{"formula": "freestanding (001)-oriented antipolar Pbca ZrO₂ thin film with a thickness of 5 cation layers", "case": "indexed on a 10.1 × 5.3 × 5.1 Å cell, bare", "xc": "one-shot HSE06 on r²SCAN+rVV10 orbitals and geometries", "remark": "not checked against measurements", "E_surf (mean of both faces) [J m-2]": 1.67, "E − E(bulk monoclinic P21/c) [meV per cation]": 608.1, "E_rel of the parent crystal (reference: bulk monoclinic P21/c) [meV per cation]": 54.5}
{"formula": "Si-Si scission by H2O(l) (Si model cluster: SiH₂(OH)-SiH₃)", "case": "3 further explicit waters, in pure water, direct path with no adduct", "xc": "ωB97M-V/C-PCM//B3LYP-D4", "remark": "this method missed its lab check", "Gibbs free energy of association of the separated reactants into the reactant complex at 25 °C [kJ/mol]": 15.8, "ΔG(TS1) vs. separated reactants (Si-O forms, Si-Si breaks, H transfer, 25 °C) [kJ/mol]": 110.2, "intermediate free energy referenced to the free reactants (bond broken, entering group bonded to the centre, 25 °C) [kJ/mol]": 89.2, "Gibbs free energy of the product complex relative to the separated reactants at 25 °C [kJ/mol]": -93.5}
{"formula": "HfO2/SiO2 on Si(110)", "case": "Si dangling bond (backed by three Si, a centre of the Pb family) near the interface, 0.9 Å into the Si from interface 1, the upper (110) face of Si against SiO2, total charge 0, reaction: Si• + H2 → Si-H + H", "xc": "LC-ωPBE", "remark": "one path at one site in one model; the released atom ends up bonded, not free; the same calculation in HSE06 missed its lab check", "ΔEIS vs. DB⁰ + H₂(g) [eV]": 0.45, "apparent reaction barrier measured from the isolated neutral dangling bond and gaseous H₂ [eV]": 1.74, "energy change from the isolated neutral dangling bond and gaseous H₂ to the final state [eV]": 0.88, "reaction energy from isolated reactants to isolated products [eV]": 1.40}
{"formula": "a-SiO₂ with OH coverage of 4.1 nm⁻²", "case": "Co atom (in a molecule with no bond to the surface; bonded to 7 C) of intact adsorbed CoCp(CO)2, coverage 0.69 per nm²", "xc": "HSE06 ΔSCF on r²SCAN+rVV10 geometries", "remark": "its lab check passed, but had no case like this; one small patch, and a learned potential made the glass; the surface is metastable, as it has a lower form; its calibration, in a metal, may not carry over; less sure for a transition metal in a compound", "Co 2p3/2 BE (vs. E_vac of the adsorbate-free surface, one-point calibration to experiment) [eV]": 786.29}
{"formula": "aqueous complex-formation reaction Cu(H₂O)₄⁺ + C₃H₆NO₂⁻ = Cu(C₃H₆NO₂)(H₂O)⁰ + 3 H₂O", "case": "ligand, in any protonation state: β-alaninate", "xc": "PBE0-D3(BJ)/SMD//B3LYP-D4 with 12 explicit outer waters", "remark": "the same calculation in ωB97M-V/SMD missed its lab check; the method's mean absolute error on like measurements is 2.2 log units", "log10 of the stability constant at 25 °C": 7.6}
{"formula": "an isolated pair of neutral C and Al atoms", "case": "lowest electronic state found, relative to the separate atoms", "xc": "scalar-relativistic PBE0", "remark": "not checked against measurements", "pair potential V(r) at r = 0.07 Å [eV]": 10149.9, "pair potential V(r) at r = 0.1 Å [eV]": 6034.0, "pair potential V(r) at r = 0.125 Å [eV]": 4237.9, "pair potential V(r) at r = 0.15 Å [eV]": 3127.7, "pair potential V(r) at r = 0.2 Å [eV]": 1898.7, "pair potential V(r) at r = 0.25 Å [eV]": 1258.6}
{"formula": "4-atom Ir cluster on TiN(111) terminated by a complete O layer at the positions of the next N layer", "case": "lowest form found, unreacted with the surface", "xc": "RPBE", "remark": "the same calculation in r2SCAN+rVV10 missed its lab check; a cluster changed between flat and heaped in this method; an idealized termination; the flat form isn't level", "formation energy per atom relative to the bulk metal [eV]": 2.91, "binding energy per atom relative to free atoms (positive = bound) [eV]": 3.62}
{"formula": "amorphous Si3N4 with 4.3 F and 4.3 NH per nm²", "case": "reaction BuSH → SBu* + H* (by S-H scission, opening one of the surface's Si-N bonds; BuSH = butanethiol), 1.16 nm² cell, gas at 10 Pa", "xc": "transition-state theory on ωB97M-V//r²SCAN+rVV10", "remark": "r2SCAN+rVV10 missed its lab check on sticking probabilities; its edge-sharing tetrahedra may be unusually reactive; one patch of a glass that a learned potential made; the slab has a lower form", "Arrhenius parameter Ea for the rate constant from the adsorbed state at 250 °C [eV]": 1.17, "lg(k/s⁻¹) for the reaction starting from the adsorbed state, 250 °C": 0.5, "log10 of the back-reaction rate constant in s⁻¹ at 250 °C": 3.5, "log₁₀ of the forward reaction rate per surface site (s⁻¹) at 250 °C, back reaction ignored": -5.4}
{"formula": "InGaZnO₄", "sg": "P2/m", "case": "Hg_Ga defect, with its cations ordered, net spin 1 μB at charge 0 and 0 μB at charge -1", "xc": "hybrid DFT (HSE06)", "generalized coordinate change ΔQ, charge states 0/-1 [amu^½ Å]": 2.23, "max. atomic displacement, 0/-1 [Å]": 0.18}
{"formula": "α-Al2O3", "sg": "R-3c", "case": "Ca on Al's site, charge -1, no free-carrier scattering, 1e20 defects/cm³, 300 K, relaxation-time approximation", "xc": "r²SCAN + T-matrix and Boltzmann transport", "remark": "this method missed its lab check on dopants that give free carriers; the defect's scattering is probably a little low", "ν at 50% cumulative κL [THz]": 4.2, "mean free path below which phonons carry 50% of the heat [nm]": 55}
{"formula": "metal-insulator-metal stack of amorphous HfO₂ and amorphous SiO₂ with TiN(001) electrodes (oxygen excess of 1.7 nm⁻²)", "case": "Ti atom (bonded to 1 O at 1.70 Å and 5 N at 2.13 to 2.47 Å; bonded to the added O; 0.3 Å outside the electrode's outer plane against the amorphous SiO2) at interstitial O (2.0 Å into the amorphous SiO2 from the electrode's outer plane) in a stack", "xc": "PBEsol ΔSCF on r²SCAN geometries", "remark": "atoms' shifts narrowly missed their lab check; one small model of the interface", "Ti 2p core-level shift (CLS) referenced to the same atom in the defect-free cell [eV]": 0.53, "initial-state term of ΔEB(Ti 2p) relative to the same atom in the defect-free model [eV]": -0.02, "core-hole screening contribution to the Ti 2p shift with respect to the same atom in the absence of the defect [eV]": 0.55}
{"formula": "YNiIn₂", "sg": "Cmcm", "case": "r2SCAN structure, axes a < c < b", "xc": "r²SCAN with spin–orbit coupling", "specific Sharvin conductance, (001) plane [×10¹⁵ S/m²]": 0.307, "specific Sharvin conductance, (100) plane [×10¹⁵ S/m²]": 0.462, "specific Sharvin conductance, (010) plane [×10¹⁵ S/m²]": 0.320, "specific Sharvin conductance, (110) plane [×10¹⁵ S/m²]": 0.450, "specific Sharvin conductance, (101) plane [×10¹⁵ S/m²]": 0.431, "specific Sharvin conductance, (011) plane [×10¹⁵ S/m²]": 0.345}
{"formula": "gaseous WF3", "case": "name: tungsten trifluoride", "xc": "PBE0-D3(BJ)//ωB97X-D3(BJ)", "remark": "the doublet is spin-contaminated, so the true gap may differ much; a ground state's spin is unsure", "doublet-state electronic energy with respect to the quartet state [eV]": 0.31}
{"formula": "otherwise H-terminated GaN(0001) with one Si atom substituted at the nearest equivalent top-layer site not bonded to the reaction site", "case": "reaction CH3* + H* → CH4(g) (recombinative desorption) at two neighbouring top atoms (Ga-CH3 and Ga-H), H on three top atoms in four, 1.05 nm² cell", "xc": "r²SCAN+rVV10", "remark": "this method missed its lab check on barriers", "activation energy Ea [eV]": 2.71, "backward barrier from the adsorbed products [eV]": 0.50}
{"formula": "SiGe:Bi (F-43m, [Bi] = 1.5×10²¹ cm⁻³, 6.25% of the Si sublattice)", "case": "ordered alloy, periodic array of neutral dopants, at the undoped r2SCAN lattice, no spin-orbit coupling", "xc": "HSE06 on r²SCAN geometries", "remark": "not checked against measurements", "free-electron density normalized to the dopant density (n/N_dop)": 1, "theoretical host Eg without dopants [eV]": 1.091}
{"formula": "Na_i in Si-rich a-SiN:H with 13 at.% H", "case": "mean over cells' lowest sites", "xc": "HSE06 on r²SCAN geometries", "remark": "not checked against measurements; the glass is a bond-switching model; charge or spin leaves the guest in some cells", "ε(+1/0) − Ev [eV]": 2.43}
{"formula": "ReF₆ → ReF₅ + F (gas phase)", "xc": "r²SCAN-D4//ωB97X-D3(BJ)", "remark": "not checked against measurements", "D_0 [eV]": 4.46}
{"formula": "wurtzite BeO", "sg": "P6₃mc", "case": "substitutional vanadium on the beryllium site", "xc": "r²SCAN with HSE06 band edges", "remark": "a charge may not be stable; this method missed its lab check", "lowest stable charge state q [e]": -3}
{"formula": "reaction 3 Ir(Me-amd)(CO)2(g) + 5/3 Si3H8(g) → Ir3Si5(s) + 3 CH3CHNCH3(g) + 3 HCN(g) + 6 CO(g) + 49/6 H2(g)", "case": "Me-amd: N,N'-dimethylacetamidinate", "xc": "RPBE//rev-vdW-DF2", "remark": "this method missed its lab check, putting depositions too far uphill", "ΔE_rxn (electronic) [eV]": 3.10, "reaction free energy at 200 °C with each gas at 1 bar [eV]": -7.39, "reaction free energy at 300 °C with each gas at 1 bar [eV]": -9.28, "reaction free energy at 400 °C with each gas at 1 bar [eV]": -11.18}
{"formula": "2H-WS₂", "case": "C_S defect, 2H polytype, at the measured lattice, charge 0, C3v symmetry", "xc": "hybrid DFT (HSE06)", "mean separation of the defect's carbon atom from 3 neighbouring tungsten atoms [Å]": 2.014}
{"formula": "beta-Ga₂O₃", "case": "Oᵢ defect, charge 0, on the O site with 3 Ga at 1.84 to 1.94 Å", "xc": "DFT (r2SCAN)", "net Bader charge of one oxygen atom located 2.6 Å from the centre of the defect [e]": -1.30, "net Bader charge of one gallium atom located 2.8 Å from the centre of the defect [e]": 2.00, "net Bader charge of one oxygen atom located 2.9 Å from the centre of the defect [e]": -1.31, "avg. Bader charge (2 O sites, 3.0 Å from defect center) [e]": -1.30, "avg. Bader charge (2 O sites, 3.1 Å from defect center) [e]": -1.29, "net Bader charge of one gallium atom located 3.1 Å from the centre of the defect [e]": 1.92}
{"formula": "gaseous Ge(OH)(OtBu)", "case": "name: (tert-butoxo)(hydroxo)germanium", "xc": "ωB97M-V without VV10//ωB97X-D3(BJ)", "μ [D]": 2.43}
{"formula": "aqueous-phase acidic hydrolysis of the silicon–nitrogen bond by H₃O⁺ in silicon nitride modeled as the SiF₃-NHSiH₃ cluster", "case": "3 further explicit waters, etchant at 1 mol/L, associative path", "xc": "ωB97M-V/C-PCM//B3LYP-D4", "remark": "this method missed its lab check; probably too high, as the hydronium must stay beside the bond", "Gibbs free energy of association of the separated reactants into the reactant complex at 25 °C [kJ/mol]": 43.8, "ΔG‡(TS1) vs. separated reactants (Si–O formation, 25 °C) [kJ/mol]": 72.3, "ΔG of the first intermediate (adduct) vs. separated reactants at 25 °C [kJ/mol]": 61.3, "Gibbs free energy of TS2 (2 H transfers) relative to the separated reactants at 25 °C [kJ/mol]": 58.2, "Gibbs free energy of the product complex relative to the separated reactants at 25 °C [kJ/mol]": -17.6}
{"formula": "thermal ALD of Mo on Mo(321) from Mo((CH3)3CN)2(N(CH3)2)2, then HCOOH", "case": "doses: 10 Pa for 2 s then 100 Pa for 10 s, with 5 s purges", "xc": "a mean-field microkinetic model on rev-vdW-DF2 (worse than guessing on published processes)", "remark": "this model missed its lab check; every site acts as a step edge in the model; the model has no sink for the precursor's carbon, so any that stays limits growth; no sign that the precursor is stable; saturation is unsure, as dense layers rebuild the surface; rests on which adsorbates are assumed to crowd each other; the precursor may go on decomposing, so the real window may end far lower; the film may be impure", "upper temperature limit of the ALD window (scanned from 50 to 400 °C) [°C]": 400}
{"formula": "the reaction Ru(cymene)(chd)* + O* → Ru(cyclo[C(C(CH3)2)CHCHC(CH3)CHCH])(chd)* + OH* on Ru(0001)", "case": "chd: 1,3-cyclohexadiene, cymene: p-cymene", "xc": "harmonic transition-state theory on r²SCAN+rVV10//rev-vdW-DF2", "remark": "the same calculation in rev-vdW-DF2 missed its lab check on barriers", "log₁₀(k1/s⁻¹), forward step, per site with θ = 1 for each adsorbed reactant, T = 200 °C": -2.0, "log₁₀(k1/s⁻¹), forward step, per site with θ = 1 for each adsorbed reactant, T = 300 °C": 0.6, "log₁₀(k1/s⁻¹), forward step, per site with θ = 1 for each adsorbed reactant, T = 400 °C": 2.5}
{"formula": "amorphous multicomponent oxide with In, Ga and Zn cations in a mole ratio of 4:1:1", "case": "O atom (bonded to 1 In, 1 Ga and 2 Zn; 3.58 Å from the defect) at an O vacancy (charge 0; the missing O was bonded to 3 In and 1 Zn; nearest metals In at 1.9 Å, In at 2.0 Å, In at 2.4 Å, Zn at 2.7 Å and Ga at 3.6 Å)", "xc": "HSE06 on r²SCAN geometries", "remark": "such values missed their lab check; a learned potential made the glass; it may ionize in a larger cell", "¹⁷O quadrupolar coupling constant C_Q [MHz]": -3.22}
{"formula": "AsH₃/chlorinated m-HfO₂(1̄11) with 2.3 terminal + 6.9 bridging Cl nm⁻²", "case": "coverage 0.76 per nm², intact", "xc": "r²SCAN+rVV10", "net atoms-in-molecules (Bader) charge on the adsorbate [e]": 0.02, "adsorption-induced vacuum level shift [eV]": -0.09}
{"formula": "cubic BN", "case": "In_B defect, neutral, 1e20 defects/cm³", "xc": "r²SCAN + T-matrix and Boltzmann transport", "remark": "this method missed its lab check", "κ_lat at 300 K with the defects modeled as pure mass disorder [W/(m K)]": 331, "lattice thermal conductivity κL at 300 K including only the force-constant perturbation of the defect [W/(m K)]": 419}
{"formula": "gas-phase ion-pair formation e⁻ + Ru(allyl)(CO) → Ru(allyl)⁻ + CO⁺ + e⁻", "xc": "PBE0-D3(BJ)//ωB97X-D3(BJ)", "remark": "not checked against measurements; a ground state's spin is unsure; lacks the spin-orbit correction", "thermodynamic threshold (T = 0 K) [eV]": 15.93}
{"formula": "antipolar orthorhombic (Pbca) HfO2 with Si on 12.5% of the cation sites, with the dopants filling adjacent cation planes in turn, normal to the polar phase's b axis", "case": "stress-free, Hf28Si4O64 cell", "xc": "DFT-LDA", "remark": "not checked against measurements; the monoclinic phase is strongly distorted", "energy relative to the monoclinic phase [meV per formula unit]": 117.7}
{"formula": "otherwise H-passivated GaN(0001) slab with the 2×2 N-adatom structure", "case": "reaction NH2* + H* → NH3(g) (recombinative desorption) at an adatom and the nearest rest atom (N-H and Ga-NH2), 1.05 nm² cell", "xc": "rev-vdW-DF2//r²SCAN+rVV10", "remark": "r2SCAN+rVV10 missed its lab check on barriers", "activation energy Ea [eV]": 1.70, "backward barrier from the adsorbed products [eV]": 0.20, "overall kinetic barrier for reaction and desorption (largest cumulative climb between any state and a later one) [eV]": 2.92}
{"formula": "1T-ZrS₂ (monolayer, free-standing), defect: K adatom", "xc": "hybrid DFT (HSE06)", "remark": "a shallow level, mostly set by the cell's size; depends on the cell's size; such values missed their lab check", "ε(+1/0) − Ev [eV]": 1.82, "donor ionization energy (+1/0) [eV]": 0.24, "absolute (+1/0) transition level (vacuum level = 0) [eV]": -5.29}